{"formula": "rocksalt MgO", "case": "B_Mg-F_O pair, charge state -1, C1 symmetry, close to Cs", "xc": "PBEsol at r2SCAN's lattice", "B–O bond length at the defect [Å]": 1.426, "average distance between the defect F atom and 2 neighboring Mg atoms [Å]": 1.907}